Simulation summary

| Formula | System | Method | Remark | Core-level Mo 3d5/2 binding energy (from the Fermi level, calibrated to one measured line) [eV] | Core-level Mo 3d5/2 binding-energy shift (relative to the substrate's own line) [eV] |
|---|---|---|---|---|---|
| adsorbate-free Mo (110) facet | surface Mo atom (bonded to 10 Mo, and to C of the adsorbate; level with the adsorbate-free surface's top heavy atom; one of 2 alike) beside intact adsorbed CpH, 0.89 nm⁻² coverage | PBEsol ΔSCF on r2SCAN+rVV10 geometries | its lab check passed, but had no case like this | 227.66 | -0.23 |